- S1 Sc2 Se2 (Immm), -1.5% biaxial strain in the (001) plane: DFT-r2SCAN cell parameter a 3.681 Å, lattice parameter b 5.322 Å, unit-cell edge length c 11.64 Å, mass per unit volume 4.076 g/cc, mean nearest-neighbour (NN) spacing 2.622 Å, minimum first-shell distance around S 2.588 Å
- Pt3 Se1 Te5 (R3): r2SCAN+D3(BJ) cell parameter a 6.915 Å, unit-cell edge length c 15.75 Å, mass per unit volume 9.948 g/cc, mean nearest-neighbour (NN) spacing 2.641 Å